| compound | symmetry | case | theory | electronic DOS in a window of about ±0.4 eV centered on the Fermi energy [states/eV per atom] |
|---|---|---|---|---|
| Pt9Ti2Ge | P4/mmm | Cu-for-Pt substitution (CuPt) (site 1 of 4), 1-in-18 replacement | HSEsol | 0.292 |